We ran vdW-DF-cx on the (111) surface plane of cubic cesium hexabromostannate (film thickness 6.2 Å) and found that its theoretical smallest direct gap is 1.758 eV.

We ran HSE06@PBE on an ultrathin sheet of Al8Te2Se3S3 (Cm, #8) (1 layer thick) and found that its theoretical smallest direct gap is 2.124 eV.